DFT results

CoCu₅Sc₆ in Immm, orthorhombic | r²SCAN | scandium 3d occupation number per atom: 2.0 | occupied Sc 3d band center relative to the Fermi level: -1.87 eV | cobalt 3d occupation number per atom: 7.9 | occupied Co 3d band center relative to the Fermi level: -1.93 eV | copper 3d occupation number per atom: 9.7 | occupied Cu 3d band center relative to the Fermi level: -3.36 eV